DFT results

trigonal Al1 In1 P1 Sb1 in P3m1, No. 156, constrained to the InGaPSb lattice by r2SCAN → bulk modulus 63 GPa
hexagonal Cu1 Sn6 Te2 in P6̄2m, No. 189 by r2SCAN → volume 28 Å³/atom
triclinic As7 In1 O12 in P1, No. 1 by HSE06+D3(BJ) → calculated smallest direct gap 3.469 eV
orthorhombic Ga1 Ge2 Pt8 in Immm, No. 71 by PBEsol → density of states within about 0.4 eV of the Fermi level 0.447 states/eV per atom, shear modulus (Hill average) 51.43 GPa, Young's modulus (Hill average) 143.2 GPa, Poisson's ratio (Hill average) 0.392, longitudinal speed of sound in a polycrystal 4.053 km/s, transverse speed of sound in a polycrystal 1.709 km/s
tetragonal Ni1 Pd1 Sb4 in P4/mmm, No. 123 by r2SCAN → density 7.940 g/cm³, mean distance to the nearest neighbour 2.784 Å, lattice constant a 4.570 Å, lattice constant c 6.531 Å, mean distance from the Ni site to its 8 nearest neighbours 2.771 Å
orthorhombic Al1 Hg2 Rb1 Te4 in I222, No. 23 by PET-OMAD-S+D3(BJ) (machine-learned potential) (remark: doubtful: it relaxed to a cell whose proportions differ from the given one's by over 8%; without LO-TO splitting) → highest zone-center phonon frequency 325 cm-1
orthorhombic Ba1 Cu1 Lu1 S2 Te1 in Cmcm, No. 63 by PBEsol → mean electron effective mass 0.61 m_e
tetragonal Al3 Cr4 Ta1 in P4/mmm, No. 123 by PET-OMat-S (machine-learned potential) (remark: without LO-TO splitting) → highest zone-center phonon frequency 311 cm-1
orthorhombic Cu1 V2 Zn1 in Ama2, No. 40 by r2SCAN → density 7.340 g/cm³, mean distance to the nearest neighbour 2.387 Å, lattice constant a 4.515 Å, lattice constant b 6.975 Å, lattice constant c 6.633 Å, mean distance from the Zn site to its 12 nearest neighbours 2.638 Å
rhombohedral Al2 Co1 Fe4 in R3̄m, No. 166, at 6 gigapascals by EAM (force field) → volume 12 Å³/atom
triclinic Bi1 Fe1 O6 Tl2 in P1, No. 1, ↑↑↓ spin order by SOGGA → largest spin moment on one atom 3.856 μB, energy relative to the parallel start -54.53 meV per Fe atom
cubic Ag1 In1 Ti6 in Pm3̄, No. 200, at 1.5 gigapascals by r2SCAN (remark: doubtful: the average over energy may be far from the value at the Fermi level itself, and can even change the other way) → density of states within about 0.2 eV of the Fermi level 0.967 states/eV per atom
Ni3Ag3Sn2 in P4mm, -3.6% biaxial strain in the (001) plane by PBEsol (remark: doubtful) → energy relative to the unstrained cell 10.17 meV/atom
orthorhombic N in Immm, No. 71, at 3 gigapascals by LDA → volume 13 Å³/atom
cubic Cu7 O12 Sr1 in Im3̄, No. 204 by PBEsol → volume 10 Å³/atom
tetragonal As2 La1 Ni1 in P4/nmm, No. 129, (001) biaxial strain, ε = +1% by PBEsol → density of states within about 0.2 eV of the Fermi level 0.750 states/eV per atom, energy relative to the unstrained cell 1.285 meV/atom, mean in-plane stress, positive in tension 1.086 GPa
cubic Cd1 O1 in Fm3̄m, No. 225 by LDA → density of states within about 0.4 eV of the Fermi level 0.304 states/eV per atom
monoclinic Ag2 Hg1 Se1 Si1 Te3 in Cm, No. 8 by AM05 (remark: doubtful: it includes the strain energy of another functional's geometry) → formation energy -0.1 eV/atom
As2Se3 in P-3m1 by r2SCAN (remark: doubtful: it includes the strain energy of another functional's geometry) → formation energy -0.1 eV/atom; vs experimental value: As2Se3 (phase not stated): formation enthalpy -24.5 kcal/mol (298 K)
rhombohedral Ba1 N2 Zr1 in R3̄m, No. 166 by PET-OMAD-S (machine-learned potential) → elastic constant C44 77.30 GPa, Poisson's ratio (Hill average) 0.240, longitudinal speed of sound in a polycrystal 6.155 km/s, transverse speed of sound in a polycrystal 3.602 km/s, elastic Debye temperature 476.3 K
hexagonal Cd1 Mg1 Se3 Zn1 in P6₃mc, No. 186, at 1.5 gigapascals by PBEsol → onset of strong absorption (10 per μm) 2.757 eV, reflectance at 589 nm 23.06 %, refractive index at 589 nm 2.829, extinction coefficient at 589 nm 0.218, refractive index at 193 nm 2.165, extinction coefficient at 193 nm 2.220
LiTlO in Pmmn by PBEsol (remark: without LO-TO splitting) → highest zone-center phonon frequency 604 cm-1
hexagonal Mo1 N4 Nb3 in P6̄m2, No. 187 by rSCAN → volume 10 Å³/atom
tetragonal Bi1 Ca1 In2 in P4/mmm, No. 123 by HLE17 → density of states within about 0.2 eV of the Fermi level 0.422 states/eV per atom